Calculated properties

crystal & symmetry & method & formation energy [eV atom⁻¹] \\
\hline
La$_{2}$AgSi & #225 & PET-OMAD-S (machine-learned potential) & -0.55 \\
U2Mo & I4/mmm & MACE-MPA-0 (machine-learned potential) & 0.08 \\